Calculated properties

Within transition-state theory on rev-vdW-DF2//r²SCAN+rVV10, (cyclopentadienyl)tris(dimethylamido)hafnium adsorbed on a full inhibitor layer of HCOOH (bound by HCOOH + OH* → CHO2* + H2O; 6.7 per nm²) on amorphous HfO2 with 6.7 OH per nm² (1.19 nm² cell) (remark: not checked against measurements; one patch of a glass that a learned potential made; with estimated vibrations) is found to have an Arrhenius desorption activation energy of the intact molecule at 250 °C of 0.78 eV, a base-10 logarithm of the rate constant for desorption of the intact molecule in s⁻¹ at 150 °C of 9.8, a base-10 logarithm of the rate constant for desorption of the intact molecule in s⁻¹ at 250 °C of 11.6 and a base-10 logarithm of the rate constant for desorption of the intact molecule in s⁻¹ at 350 °C of 12.8.

Within transition-state theory on optB88-vdW//r²SCAN+rVV10, MoOCl4 adsorbed on a full inhibitor layer of butanal (bound by butanal → C4H7O* + ½ H2; 5.9 per nm²) on Mo (110), bare (surface cell area 1.54 nm²) (remark: not checked against measurements; each molecule is taken to wait as the bound ion; the adsorbed precursor is ionized, so this holds only at about one per cell; with estimated vibrations) is found to have an Arrhenius desorption activation energy of the intact molecule at 400 °C of 1.76 eV, a base-10 logarithm of the rate constant for desorption of the intact molecule in s⁻¹ at 250 °C of -0.5, a base-10 logarithm of the rate constant for desorption of the intact molecule in s⁻¹ at 400 °C of 3.4 and a base-10 logarithm of the rate constant for desorption of the intact molecule in s⁻¹ at 550 °C of 5.8.

H2 adsorbed on amorphous Si3N4 with 4.3 NH2 and 4.3 NH per nm², carrying the product of N-H* + Ru(EtCp)2 → N-Ru(EtCp)* + EtCpH (surface cell area 1.16 nm²) was studied in transition-state theory on HSE06-D3(BJ)//r²SCAN+rVV10 (remark: not checked against measurements; one patch of a glass that a learned potential made; the precursor's own reaction is doubtful; the slab has a lower form), where its Arrhenius desorption activation energy of the intact molecule at 250 °C equals 0.05 eV, its base-10 logarithm of the rate constant for desorption of the intact molecule in s⁻¹ at 150 °C equals 12.3, its base-10 logarithm of the rate constant for desorption of the intact molecule in s⁻¹ at 250 °C equals 12.4, its base-10 logarithm of the rate constant for desorption of the intact molecule in s⁻¹ at 350 °C equals 12.5 and its base-10 logarithm of the rate constant for desorption of the intact molecule in s⁻¹ at 450 °C equals 12.5.

Within transition-state theory on rev-vdW-DF2//r²SCAN+rVV10, (1-ethyl-1,4-cyclohexadiene)(ethylbenzene)ruthenium adsorbed on a full inhibitor layer of aniline (bound by aniline → C6H6N* + ½ H2; 1.9 per nm²) on Ru (0001), bare (surface cell area 1.57 nm²) (remark: not checked against measurements; with estimated vibrations) is found to have an Arrhenius desorption activation energy of the intact molecule at 250 °C of 0.83 eV, a base-10 logarithm of the rate constant for desorption of the intact molecule in s⁻¹ at 150 °C of 9.2, a base-10 logarithm of the rate constant for desorption of the intact molecule in s⁻¹ at 250 °C of 11.1 and a base-10 logarithm of the rate constant for desorption of the intact molecule in s⁻¹ at 350 °C of 12.4.

Within transition-state theory on rev-vdW-DF2//r²SCAN+rVV10, aniline adsorbed on W(110), with half a layer of O in threefold hollows (2×1) (1.13 nm² cell) (remark: not checked against measurements) is found to have an Arrhenius desorption activation energy of the intact molecule at 250 °C of 1.05 eV, a base-10 logarithm of the rate constant for desorption of the intact molecule in s⁻¹ at 150 °C of 5.4, a base-10 logarithm of the rate constant for desorption of the intact molecule in s⁻¹ at 250 °C of 7.9, a base-10 logarithm of the rate constant for desorption of the intact molecule in s⁻¹ at 350 °C of 9.5 and a base-10 logarithm of the rate constant for desorption of the intact molecule in s⁻¹ at 450 °C of 10.6.

Within transition-state theory on ωB97M-V//r²SCAN+rVV10, (cyclopentadienyl)tris(dimethylamido)hafnium adsorbed on a full inhibitor layer of trimethoxy(propyl)silane (bound by Si(nPr)(OMe)3 + H* → SiC5H13O2* + CH4O; 2.8 per nm²), less one molecule per cell, on amorphous SiO2 with 4.1×10¹⁴ OH/cm² (surface cell area 1.45 nm²) (remark: not checked against measurements; one patch of a glass that a learned potential made; the adsorbed precursor has a lower state, perhaps behind a barrier; the slab has a lower form; with estimated vibrations) is found to have an Arrhenius desorption activation energy of the intact molecule at 250 °C of 0.94 eV, a base-10 logarithm of the rate constant for desorption of the intact molecule in s⁻¹ at 150 °C of 7.9, a base-10 logarithm of the rate constant for desorption of the intact molecule in s⁻¹ at 250 °C of 10.1 and a base-10 logarithm of the rate constant for desorption of the intact molecule in s⁻¹ at 350 °C of 11.5.

Tricarbonyl(trimethylenemethane)ruthenium adsorbed on a full inhibitor layer of trimethoxy(propyl)silane (bound by Si(nPr)(OMe)3 + H* → SiC5H13O2* + CH4O; 1.8 per nm²), less one molecule per cell, on TiN(111) with a full monolayer of O at the next-layer N lattice sites and 1/3 ML H bonded to O (surface cell area 1.62 nm²) was studied in transition-state theory on rev-vdW-DF2//r²SCAN+rVV10 (remark: not checked against measurements; with estimated vibrations), where its Arrhenius desorption activation energy of the intact molecule at 250 °C equals 0.57 eV, its base-10 logarithm of the rate constant for desorption of the intact molecule in s⁻¹ at 150 °C equals 10.8, its base-10 logarithm of the rate constant for desorption of the intact molecule in s⁻¹ at 250 °C equals 12.1 and its base-10 logarithm of the rate constant for desorption of the intact molecule in s⁻¹ at 350 °C equals 13.0.

Within transition-state theory on optB88-vdW//r²SCAN+rVV10, (cyclopentadienyl)tris(dimethylamido)hafnium adsorbed on a full inhibitor layer of 1,3-dimethylimidazol-2-ylidene (bound by IMe → C5H7N2* + ½ H2; 3.4 per nm²) on Cu (111), bare (surface cell area 1.48 nm²) (remark: not checked against measurements; with estimated vibrations) is found to have an Arrhenius desorption activation energy of the intact molecule at 250 °C of 0.91 eV, a base-10 logarithm of the rate constant for desorption of the intact molecule in s⁻¹ at 150 °C of 8.2, a base-10 logarithm of the rate constant for desorption of the intact molecule in s⁻¹ at 250 °C of 10.3 and a base-10 logarithm of the rate constant for desorption of the intact molecule in s⁻¹ at 350 °C of 11.7.

Within transition-state theory on optB88-vdW//r²SCAN+rVV10, MoCl5 adsorbed on a full inhibitor layer of butyl(dimethylamino)dimethylsilane (bound by SiMe2(nBu)(NMe2) + H* → SiC6H15* + C2H7N; 2.7 per nm²), less one molecule per cell, on amorphous Al2O3 with 7.2×10¹⁴ OH/cm² (surface cell area 1.11 nm²) (remark: not checked against measurements; one patch of a glass that a learned potential made; the reference layer relaxed to a lower form; the slab has a lower form; with estimated vibrations) is found to have an Arrhenius desorption activation energy of the intact molecule at 400 °C of 1.27 eV, a base-10 logarithm of the rate constant for desorption of the intact molecule in s⁻¹ at 250 °C of 6.3, a base-10 logarithm of the rate constant for desorption of the intact molecule in s⁻¹ at 400 °C of 9.0 and a base-10 logarithm of the rate constant for desorption of the intact molecule in s⁻¹ at 550 °C of 10.8.

Tricarbonyl(1,3-cyclohexadiene)ruthenium adsorbed on amorphous TiO2 with 4.1×10¹⁴ OH/cm² (surface cell area 1.46 nm²) was studied in transition-state theory on r²SCAN+rVV10 (remark: not checked against measurements; one patch of a glass that a learned potential made), where its Arrhenius desorption activation energy of the intact molecule at 250 °C equals 0.82 eV, its log10 of the desorption prefactor of the molecularly adsorbed species in s⁻¹ at 250 °C equals 18.1, its base-10 logarithm of the rate constant for desorption of the intact molecule in s⁻¹ at 150 °C equals 8.3, its base-10 logarithm of the rate constant for desorption of the intact molecule in s⁻¹ at 250 °C equals 10.2, its base-10 logarithm of the rate constant for desorption of the intact molecule in s⁻¹ at 350 °C equals 11.5 and its base-10 logarithm of the rate constant for desorption of the intact molecule in s⁻¹ at 450 °C equals 12.3.

Within transition-state theory on r²SCAN+rVV10, H2 adsorbed on AlN(0001) with θ(NH2) = 0.75 and θ(NH3) = 0.25 on top-layer Al, holding the chemisorbed fragment from N-H* + MoO2Cl2 → N-MoO2Cl* + HCl (surface cell area 1.00 nm²) (remark: not checked against measurements; the polar slab has an unscreened field; the precursor's own reaction is doubtful; the reference surface relaxed to a lower form) is found to have an Arrhenius desorption activation energy of the intact molecule at 250 °C of 0.00 eV, a log10 of the desorption prefactor of the molecularly adsorbed species in s⁻¹ at 250 °C of 12.6, a base-10 logarithm of the rate constant for desorption of the intact molecule in s⁻¹ at 150 °C of 12.6, a base-10 logarithm of the rate constant for desorption of the intact molecule in s⁻¹ at 250 °C of 12.6, a base-10 logarithm of the rate constant for desorption of the intact molecule in s⁻¹ at 350 °C of 12.6 and a base-10 logarithm of the rate constant for desorption of the intact molecule in s⁻¹ at 450 °C of 12.5.